compound & symmetry & theory & result \\
\hline
ScMgGaAl & Pmmm & r2SCAN meta-GGA & colour CIELAB (L*) 82; colour CIELAB (a*) -1; colour CIELAB (b*) -2; colour CIELAB (C*) 2 \\
tetragonal Bi2 Ca1 O6 & P4_2/mnm & r2SCAN meta-GGA & bulk over shear modulus 2.18; longitudinal sound speed 5.29 km/s; transverse sound speed 2.82 km/s; mean sound speed 3.15 km/s; Debye temperature 388 K; minimum lattice thermal conductivity 1.0 W/(m K) \\
Cs2RbP2 & C2/c & r²SCAN+rVV10 & plasma frequency 0.22 eV; rms Fermi velocity 0.91 ×10⁵ m/s; resistivity times mean free path 952 ×10⁻¹⁶ Ω m²; lowest plasma frequency 0.14 eV; highest plasma frequency 0.27 eV; resistivity times mean free path along best axis 685 ×10⁻¹⁶ Ω m² \\
monoclinic Cs2 Ni1 Se4 Ta1 & C2/c & r²SCAN+rVV10 & formation energy -1.11 eV/atom \\
triclinic Ce1 Cl8 Cu1 K2 & P-1 & r²SCAN+U+rVV10 & net magnetic moment 0.00 μB/atom \\
hexagonal La3 Pd2 Pt1 Sn3 & P-62m & r2SCAN meta-GGA & bulk modulus 92 GPa \\
monoclinic Nb2 Ti1 & C2/m & r2SCAN meta-GGA & mean Bader charge (Ti) 0.81 e; mean Bader charge (Nb) -0.41 e \\
hexagonal Ni1 P1 Pd1 & P-62m & r2SCAN meta-GGA & interband ε2 (3 eV) 12; interband ε2 (5 eV) 6.9 \\